First-principles data

formula  symmetry  method  bulk elastic modulus [GPa]
orthorhombic SnHfGeSiO₈  Pmmm  PBE  202
monoclinic YInScAlN₄  Cm  PET-OMat-S (machine-learned potential)  129
orthorhombic Mo₃FeCo₂B₃  Amm2  MACE-MPA-0 (machine-learned potential)  312
orthorhombic Ta₂NbGe₆  C222  MACE-MPA-0 (machine-learned potential)  185